First-principles data

compound	functional	initial-state Ga-O bond length for the ligand that is lost [Å]	sum of Wiberg-Mayer bond orders to the leaving ligand	relaxed force constant of the cleaved bond, before cleavage [N/m]	net Bader charge on the leaving group in the reactant [e]	electronic dissociation energy to unrelaxed fragments [kJ mol⁻¹]
the gas-phase reaction GaMe2(OEt) → GaMe2 + OEt	PBE0-D3(BJ)	1.793	0.85	340	-0.67	406
gas-phase reaction GaCl2(OCH2CF3) → GaCl2 + OCH2CF3	PBE0-D3(BJ)	1.770	0.80	347	-0.63	368